Ca16TiSi7O32 (space group P1, no. 1), (101) surface plane; r2SCAN meta-GGA; surface energy: 1.00 J/m2
Ag5Al4 (space group Cmcm, no. 63), (110) surface plane; r2SCAN meta-GGA; surface energy: 0.86 J/m2
Mg7Ta16VO48 (space group Fmmm, no. 69), (113) surface plane; r2SCAN meta-GGA; surface energy: 1.58 J/m2
Ca2Mo3O8 (space group P-1, no. 2), (010) surface plane; r²SCAN+U+rVV10; surface energy: 1.07 J/m2
hexagonal K3Bi (space group P63/mmc), (21-30) surface; r²SCAN+rVV10; surface energy: 0.32 J/m2
CdSiN2 (space group Pmc21, no. 26), (110) surface plane; r2SCAN meta-GGA; surface energy: 1.39 J/m2
K2CuCl5 (space group I4mm, no. 107), (301) surface plane; r²SCAN+rVV10; surface energy: 0.25 J/m2
C15 ZrCo2 (space group Fd-3m), (110) surface; r2SCAN meta-GGA; surface energy: 2.43 J/m2
Hf3Ru3GeSb2 (space group P-62m), (11-21) surface; r2SCAN meta-GGA; surface energy: 1.35 J/m2
spinel cobalt orthogermanate, (110) surface plane; r2SCAN meta-GGA; surface energy: 1.33 J/m2
Hf2Ge (space group I4/mcm, no. 140), (101) surface plane; r2SCAN meta-GGA; surface energy: 2.12 J/m2
Ti5N4 (space group P-3m1, no. 164), (10-14) surface plane; r2SCAN meta-GGA; surface energy: 1.81 J/m2
Ba2SiSe2S2 (space group P21/m, no. 11), (101) surface plane; r2SCAN meta-GGA; surface energy: 0.35 J/m2
TiRh2Cu (space group P4/mmm, no. 123), (101) surface plane; r²SCAN+rVV10; surface energy: 2.66 J/m2
HgBeSe2 (space group I-42d), (100) surface; r2SCAN meta-GGA; surface energy: 0.46 J/m2
α-manganese molybdate (space group C2/m, no. 12), (110) surface plane; r2SCAN meta-GGA; surface energy: 0.26 J/m2